- AlN, substitutional Ga impurity at the Al site, 1 of 18 replaced: PBEsol a-axis lattice constant 3.117 Å, unit-cell parameter c 4.997 Å, mean dopant-site bond length (CN = 4) 1.943 Å, atomic volume change ΔΩ/Ω_0 0.490 %
- Be3P2 in Ia-3, substitutional Cu impurity at the Be site, 1 of 24 replaced: r2SCAN a-axis lattice constant 10.20 Å, mean dopant-site bond length (CN = 4) 2.299 Å, atomic volume change ΔΩ/Ω_0 0.245 %
- Ga2AlN3 in P3m1: PBE a-axis lattice constant 3.182 Å, unit-cell parameter c 7.795 Å
- TiMoSi2 in Pmn21: r2SCAN a-axis lattice constant 3.941 Å, unit-cell edge length b 6.053 Å, unit-cell parameter c 4.837 Å, crystal density 5.756 g/cm3, mean NN distance 2.508 Å, shortest interatomic contact 2.487 Å
- OsSe2 in Pa-3: PBEsol a-axis lattice constant 5.943 Å, crystal density 11.02 g/cm3, mean NN distance 2.469 Å, shortest interatomic contact 2.469 Å; vs experimental value: a = 5.945 Å (pyrite type)
- SrEuMg4Sb4 in P2/m, substitutional Ge impurity at the Sb site (site 1 of 2), doped with 12.5% germanium: PBEsol a-axis lattice constant 7.567 Å, unit-cell edge length b 4.646 Å, unit-cell parameter c 8.061 Å, mean dopant-site bond length (CN = 4) 2.711 Å, atomic volume change ΔΩ/Ω_0 -2.322 %
- Ga4AlAs3Sb2 in Cm: PBE a-axis lattice constant 13.91 Å, unit-cell edge length b 4.199 Å, unit-cell parameter c 10.27 Å, crystal density 4.927 g/cm3, mean NN distance 2.526 Å, conventional unit-cell parameter β 119.6 deg
- vacancy-ordered double perovskite Cs2SnCl6 in Fm-3m: PBE a-axis lattice constant 10.76 Å, crystal density 3.188 g/cm3, mean NN distance 2.775 Å, shortest interatomic contact 2.480 Å; vs experimental value: a = 10.381 Å (cubic)
- GaP, substitutional Ge impurity at the Ga site, doped with 25% germanium: r2SCAN a-axis lattice constant 5.488 Å, mean dopant-site bond length (CN = 4) 2.415 Å, atomic volume change ΔΩ/Ω_0 2.019 %
- Mg3CdH5F3 in Amm2: PBEsol a-axis lattice constant 6.053 Å, unit-cell edge length b 6.481 Å, unit-cell parameter c 6.725 Å
- defect chalcopyrite ZnGa2Te4, substitutional Cd impurity at the Ga site (site 1 of 2), 1 of 10 replaced: PBE a-axis lattice constant 6.081 Å, unit-cell parameter c 12.04 Å, mean dopant-site bond length (CN = 4) 2.831 Å, atomic volume change ΔΩ/Ω_0 0.618 %
- Hf2N2O in C2/m: PBEsol a-axis lattice constant 13.55 Å, unit-cell edge length b 3.240 Å, unit-cell parameter c 8.126 Å
- rutile MgF2 in P42/mnm, O substituting for F, under -2.4% of biaxial strain in the (001) plane, 25% O: PBEsol a-axis lattice constant 4.514 Å, unit-cell parameter c 3.152 Å, mean dopant-site bond length (CN = 3) 2.008 Å, atomic volume change ΔΩ/Ω_0 1.473 %
- BiSb3Se2Te4 in R3m: PBE+D3(BJ) a-axis lattice constant 4.222 Å, unit-cell parameter c 58.52 Å
- Hg3ZnTe4 in P-4m2, substitutional Cu impurity at the Hg site (site 2 of 2), doped with 8.33% copper: LDA a-axis lattice constant 4.404 Å, unit-cell parameter c 12.66 Å, mean dopant-site bond length (CN = 4) 2.511 Å, atomic volume change ΔΩ/Ω_0 -2.541 %
- In2GaAs3 in P3m1: PBE a-axis lattice constant 4.276 Å, unit-cell parameter c 10.50 Å, crystal density 5.236 g/cm3, mean NN distance 2.584 Å, shortest interatomic contact 2.490 Å